formula; system; method; remark; result
Ge(111):Cl (1 Cl per top Ge); etch step (*Ge)3GeCl + H2O(g) + H2O(g) → (*Ge)3Ge(OH) + HCl(g) + H2O(g) (H2O replacing Cl, with a second H2O as the proton's relay), simulation box with 1.25 nm² in-plane area; r2SCAN+rVV10; so low a frequency is only rough; lower bound for the imaginary wavenumber at the transition state 57 1/cm
aluminum on the iridium sublattice at the asymmetric Σ75 boundary between (3 4̄ 0) and (2 1̄1 10) grains of CsCl-type IrAl misoriented by 52.2°; lowest-energy configuration found, 2.98 antisites/nm²; r2SCAN + Landauer transport; "this method missed its lab check on pure metals' clean boundaries; includes any change in the boundary's own structure; a lower structure may exist; may not be converged"; solute-induced increase in specific grain boundary resistance -0.080 fΩ m²
β-Ga2O3 (C2/m) with Sn on 8.33% of the Ga sites (3.2×10²¹ cm⁻³); periodic array of neutral dopants, site beside 6 O, at the undoped r2SCAN lattice, site symmetry m, no spin-orbit coupling; DFT-r2SCAN; the same calculation in HSE06 missed its lab check; "electron conductivity effective mass 0.609 m0; ħω_p 2.68 eV"
CH2CCC adsorbed on Ru(0001); -; RPBE//rev-vdW-DF2; the same calculation in rev-vdW-DF2 missed its lab check; energy of formation from CH₄(g) and H₂(g) 5.89 eV